DFT results

tetragonal Li3In3Sn5 [P-42m], (2 2 1) face
functional: r2SCAN+rVV10
specific surface energy: 0.67 J/m²

LiMnRhO4 [P4122]
functional: DFT-HSE06
calculated minimum direct band gap: 2.72 eV
mass density: 5.36 g/cc
E_hull (compound itself excluded from the hull): -40 meV per atom

L12 Fe3Ge, (2 2 1) face
functional: DFT-r2SCAN
work function Φ: 4.30 eV

monoclinic PdGeSb2S6 [C2/m]
functional: r2SCAN+rVV10
mass density: 4.06 g/cc
E_hull (compound itself excluded from the hull): 62 meV per atom
crystal binding energy relative to isolated atoms: 3.57 eV per atom

hexagonal FeN [P63mc], (0001) face
functional: DFT-r2SCAN
remark: may be polar
specific surface energy: 1.70 J/m²

tetragonal ZnCo2MnO4 [I-42m]
functional: r2SCAN+U
V/N: 12.2 Å³ per atom

orthorhombic Fe2OSe2 [Imm2]
functional: DFT-r2SCAN
V/N: 23.1 Å³ per atom

monoclinic BaLa5Ga3 [P21/c]
functional: DFT-r2SCAN
total magnetic moment per atom: 0.22 μB/atom

tetragonal Y2Fe3CoSi4 [P4/nmm]
functional: DFT-r2SCAN
mass density: 5.62 g/cc
E_hull (compound itself excluded from the hull): 3 meV per atom
crystal binding energy relative to isolated atoms: 5.18 eV per atom
total DOS at the Fermi energy: 0.38 per eV per atom

trigonal Ni2HfZrS6 [P3m1]
functional: r2SCAN+rVV10
remark: the magnetic order is undecided
max. atomic moment: 1.13 Bohr magnetons
saturation magnetisation μ_0M_s: 0.01 T
magnitude of the spin polarisation of the Fermi-level density of states: 26 %

cubic Zr(CO3)2 [Pa-3]
functional: r2SCAN+rVV10
ΔHf: -2.17 eV per atom

Cu3Sb2 [P3]
functional: r2SCAN+rVV10
V/N: 19.0 Å³ per atom

triclinic Bi2MnFeO6 [P1]
functional: DFT-HSE06
calculated bandgap energy: 2.08 eV

orthorhombic WFe2CoP2 [Pmn21], (1 1 2) face
functional: DFT-r2SCAN
specific surface energy: 1.83 J/m²

tetragonal Mn2CoAl [P42/mnm], (2 2 1) face
functional: DFT-r2SCAN
work function Φ: 4.54 eV

tetragonal MnCoNi3Be2Si [P4/nmm]
functional: DFT-r2SCAN
max. atomic moment: 3.70 Bohr magnetons
saturation magnetisation μ_0M_s: 0.00 T
magnitude of the spin polarisation of the Fermi-level density of states: 0.00 %
energetic preference for ferromagnetism over the lowest-lying alternative ordering: -80 meV per magnetic atom

orthorhombic LiCuMg5NiO8 [Immm]
functional: r2SCAN+U
total magnetic moment per atom: 0.00 μB/atom

tetragonal LuTaRu4Sn2 [I41/amd]
functional: DFT-r2SCAN
ΔHf: -0.53 eV per atom

orthorhombic NbFeNiAs [Cmcm]
functional: r2SCAN+rVV10
remark: the magnetic order is undecided
total magnetic moment per atom: 0.00 μB/atom

Na2NiAlO4 [Imma]
functional: DFT-HSE06
calculated bandgap energy: 2.10 eV

monoclinic Pt2WO5 [Pm]
functional: DFT-r2SCAN
V/N: 13.6 Å³ per atom

Cs3BiTe3 [P213]
functional: r2SCAN+rVV10
rigidity modulus: 5 GPa
Young's modulus: 12 GPa

rhombohedral InGa(BO3)2 [R-3]
functional: DFT-r2SCAN
V/N: 9.5 Å³ per atom

Ta2BC [Cmcm]
functional: DFT-r2SCAN
bulk modulus K: 301 GPa